BaZrO3 in I4/mcm was studied in r2SCAN, where its heat of formation equals -3.60 eV/atom. When BaZrO3 (Pm-3m) is measured, the formation enthalpy is -1779.5 kJ/mol (298 K). Na7InS3 in I4/mmm, No. 139 (wavelength: 633, thickness: 10) was studied in PBEsol, where its lowest plasma energy Ep over electric-field directions equals 0.00 eV, its second-largest principal plasma energy ħω_p as a fraction of the largest equals 1, its transparency bandwidth above the lowest plasmon energy equals 0.49 eV, its reflectivity at 633 nm equals 27 %, its quasi-static Q_LSPR (−ε1/ε2) at 633 nm equals 0.00 and its CIELAB lightness equals 44. Na2BeTiO4 in Pc was studied in r2SCAN, where its calculated density equals 2.91 g cm⁻³, its decomposition energy (negative if stable) equals 53 meV atom⁻¹ and its cohesive energy (E_coh) equals 5.44 eV/atom. Within r2SCAN, LiBi2SbO6 in P2_1/c, No. 14 is found to have a magnetic moment per atom of 0.00 μ_B/atom.